Computed values

omega-phase titanium, +1.6% biaxial strain parallel to (11-20), zero out-of-plane strain
functional: EAM (force field)
remark: without LO-TO splitting
highest optical phonon frequency at Γ: 285 cm-1

Co1 Fe1 Mn2 (space group Pmm2, orthorhombic)
functional: GGA-PBE
remark: doubtful
density of states N(E) averaged over approximately EF ± 0.2 eV: 1.164 states/eV per atom
mean Fermi velocity ⟨vF⟩: 2.700 10⁵ m/s
polycrystalline shear modulus in the Voigt-Reuss-Hill approximation: 165.4 GPa
polycrystalline Young's modulus (Hill): 417.1 GPa
νH: 0.261
longitudinal acoustic velocity (polycrystalline average): 7.560 km/s